DFT results

CsRbLuYO4 (Pmm2, No. 25) by DFT (r2SCAN) => heat of formation -2.91 eV per atom